Computed values

PBEsol predicts that barium tin oxide (Ba3SnO) in Imma has a formation enthalpy of -1.5 eV/atom. LDA predicts that a sheet of ZrW2O8 in P-3m1 (1 layer) (remark: doubtful: it includes the strain energy of another functional's geometry) has a formation enthalpy of -2.6 eV/atom. PET-OMat-S+D3(BJ) (machine-learned potential) predicts that chalcopyrite Ga0.5Al0.5As has a formation enthalpy of -0.3 eV/atom. PBEsol predicts that intermetallic Zr2ScFe2Cu in I4mm has a formation enthalpy of -0.2 eV/atom. r²SCAN+D3(BJ) predicts that a 2D slab of ordered Sn0.8Ge0.2Se2 in C2/m (1L) has a formation enthalpy of -0.3 eV/atom. r2SCAN predicts that intermetallic Fe4Co3Ni9 in P-4m2 has a formation enthalpy of -0.1 eV/atom. PBEsol predicts that zirconium molybdenum germanide (Zr2MoGe6) in C222 has a formation enthalpy of -0.5 eV/atom. HSE06 gives MgPbAsO4F in C2/c a formation enthalpy of -2.0 eV/atom. SCAN+rVV10 gives iron tantalum niobium oxide (FeTaNbO6) in Cm (remark: doubtful: it includes the strain energy of another functional's geometry) a formation enthalpy of -2.7 eV/atom. PET-MAD-S 1.6+D3(BJ) (machine-learned potential) predicts that potassium silver telluride (KAg3Te2) in C2/m has a formation enthalpy of -0.4 eV/atom. LDA predicts that a 2D slab of MoSSe in Pnnm (1L) (remark: doubtful: it includes the strain energy of another functional's geometry) has a formation enthalpy of -0.9 eV/atom. HSE06 predicts that calcium palladium gallium germanide (CaPdGa2Ge) in I4mm (remark: doubtful: it includes the strain energy of another functional's geometry) has a formation enthalpy of -0.7 eV/atom. rev-vdW-DF2 predicts that a 2D slab of hafnium selenide (HfSe5) in Cmcm (1L) has a formation enthalpy of -0.6 eV/atom. r²SCAN+SOC predicts that Ga3Al2P4Sb in Cm (remark: doubtful: it includes the strain energy of another functional's geometry) has a formation enthalpy of -0.5 eV/atom. TM gives ZrPtNi2Pd2 in Imm2 a formation enthalpy of -0.4 eV/atom. vdW-DF-cx gives SrRuPb2O6 in P21/c (remark: doubtful: it includes the strain energy of another functional's geometry) a formation enthalpy of -1.6 eV/atom. AM05 gives ordered Sn0.5Si0.5 in P63/mmc (remark: doubtful: it includes the strain energy of another functional's geometry) a formation enthalpy of 0.1 eV/atom. r2SCAN predicts that ordered ZnS0.75Te0.125Se0.125 in Pm has a formation enthalpy of -0.9 eV/atom. r2SCAN predicts that YTiCu2Pd4 in Pmm2 has a formation enthalpy of -0.5 eV/atom. r2SCAN predicts that ordered Hf0.5Zr1.5Al in P-3m1 has a formation enthalpy of -0.4 eV/atom. vdW-DF2 predicts that ZnCuOS in P3m1 (remark: doubtful: it includes the strain energy of another functional's geometry) has a formation enthalpy of -0.8 eV/atom. PBEsol gives Zn7S2Te5 in R3m a formation enthalpy of -0.5 eV/atom. PBEsol gives α-TiO in C2/m a formation enthalpy of -2.7 eV/atom. Experiment gives TiO (C2/m) a formation enthalpy of -542.7 kJ/mol (monoclinic, 298 K). AM05 predicts that zinc tin oxide (Zn6SnO8) in Fm-3m has a formation enthalpy of -1.4 eV/atom.